Compound & Space group & System & Theory & Remark & Result \\
\hline
wurtzite GaN & P6$_{3}$mc & $\mathrm{Pd_{Ga}}$ & DD-RSH-CAM & less sure for a partly filled d or f shell; a charge may not be stable & trap level E$_{t}$ − E$_{v}$ (+/2+) 0.24 eV; trap depth E$_{c}$ − E$_{t}$ (+/2+) 3.39 eV; trap level E$_{t}$ − E$_{v}$ (2-/-) 3.42 eV; trap depth E$_{c}$ − E$_{t}$ (2-/-) 0.22 eV \\
indium nitride (InN) & P6$_{3}$mc & Al on In's site at the inversion domain boundary of the type IDB* on (10-10), net charge 0 e & PBEsol on r2SCAN geometries & not checked against measurements & ΔE$_{seg}$ (site adjacent to the fault plane, nearest position, negative = segregation favored) -0.033 eV; E$_{seg}$ at the most stable site near the fault, negative for binding -0.105 eV \\